Calculated properties

HfMn6Ga2Ge4 (P6/mmm) was studied in GGA-PBE, where its formation energy from the elements equals -0.23 eV atom⁻¹.
Sr4Hf3O10 (I4/mmm) was studied in GGA-PBE, where its formation energy from the elements equals -3.23 eV atom⁻¹.
elpasolite BiNaRb2F6 was studied in r2SCAN+rVV10, where its formation energy from the elements equals -2.88 eV atom⁻¹.
MoInF6 (Imma, No. 74) was studied in r²SCAN, where its formation energy from the elements equals -2.67 eV atom⁻¹.
MnNiF4 (P-421m, No. 113) was studied in HSE, where its formation energy from the elements equals -2.70 eV atom⁻¹.
ReCoO4Cl (R3m, No. 160) was studied in r²SCAN, where its formation energy from the elements equals -1.49 eV atom⁻¹.
Within GGA-PBE, KPtF6 (R-3) is found to have a formation energy from the elements of -1.77 eV atom⁻¹.
Within r2SCAN+rVV10, Gd2CaCBr3 (I4122, No. 98) is found to have a formation energy from the elements of -1.53 eV atom⁻¹.
Within r2SCAN+U, FeKF3 (I4/mcm, No. 140) is found to have a formation energy from the elements of -2.79 eV atom⁻¹.
BiNaK2F6 (Fm-3m, No. 225) was studied in r²SCAN, where its formation energy from the elements equals -2.80 eV atom⁻¹.
Hf8Ni2Al9 (P-6m2) was studied in r²SCAN, where its formation energy from the elements equals -0.52 eV atom⁻¹.
C6H3N2Br5 (P1, No. 1) was studied in PBE+D3, where its formation energy from the elements equals 0.21 eV atom⁻¹.
Within r²SCAN, Li5Pt2H12 (R-3m) is found to have a formation energy from the elements of -0.39 eV atom⁻¹.
Within r2SCAN+rVV10, MnY2S4 (Cmc21, No. 36) is found to have a formation energy from the elements of -2.02 eV atom⁻¹.
Within r²SCAN, K2Co(HPO3)2·2H2O (C2/m, No. 12) is found to have a formation energy from the elements of -1.59 eV atom⁻¹.
Within GGA-PBE, Sc5Cu4O10 (C2/m, No. 12) is found to have a formation energy from the elements of -2.42 eV atom⁻¹.
LiVCl3 (R3c) was studied in r2SCAN+U, where its formation energy from the elements equals -1.76 eV atom⁻¹.
Within HSE06+D3, PbBa2I6 (P-62m, No. 189) is found to have a formation energy from the elements of -1.62 eV atom⁻¹.
Os2W2Ti2Si3 (Ima2, No. 46) was studied in GGA-PBE, where its formation energy from the elements equals -0.55 eV atom⁻¹.
Within r2SCAN+U, VCa2O4 (P21/c, No. 14) is found to have a formation energy from the elements of -3.00 eV atom⁻¹.
SnSrP (P4/nmm, No. 129) was studied in GGA-PBE, where its formation energy from the elements equals -0.76 eV atom⁻¹.
Tl2OsF6 (C2/m) was studied in r²SCAN, where its formation energy from the elements equals -1.99 eV atom⁻¹.
W3BaN6 (P63/mcm, No. 193) was studied in r²SCAN, where its formation energy from the elements equals -0.43 eV atom⁻¹.
Within r²SCAN, Cd2Lu (P6/mmm, No. 191) is found to have a formation energy from the elements of -0.29 eV atom⁻¹.
Within r2SCAN+rVV10, BaRb2I4 (I-42d, No. 122) is found to have a formation energy from the elements of -1.88 eV atom⁻¹.
Within HSE, TiHfMg2N4 (R-3m, No. 166) is found to have a formation energy from the elements of -1.45 eV atom⁻¹.
Ga2Cd4Pt3 (I4/mmm, No. 139) was studied in r²SCAN, where its formation energy from the elements equals -0.43 eV atom⁻¹.
Within r2SCAN+U, IrTiNa2O6 (P21/c, No. 14) is found to have a formation energy from the elements of -1.97 eV atom⁻¹.
Tc2TiO6 (P-31m, No. 162) was studied in HSE, where its formation energy from the elements equals -2.06 eV atom⁻¹.
CrAsS (P21/c, No. 14) was studied in r²SCAN, where its formation energy from the elements equals -0.59 eV atom⁻¹.
Mo2Cu2NaCl9 (P-6, No. 174) was studied in r²SCAN, where its formation energy from the elements equals -1.12 eV atom⁻¹.
Within r²SCAN, Os3W4B3 (P63mc, No. 186) (ISPIN = 1) is found to have a formation energy from the elements of -0.15 eV atom⁻¹.